Computed values

Task: estimate the HSE result for Hf2Ti3Mn in R-3m.
Answer: compression modulus 130 GPa

Task: estimate the GGA-PBEsol result for Sc4InGaC2 in P-6m2.
Answer: compression modulus 92 GPa

Q: What does r²SCAN give for SrAs2Sc2O7 in R32, No. 155 (remark: without LO-TO splitting)?
A: The ω_max(Γ) is 846 cm^-1.

Q: What does GGA-PBEsol give for Na3TeF in Pm-3m, No. 221 (+3.6% strain applied along the [111] axis)?
A: The static dielectric constant ε0 is 12.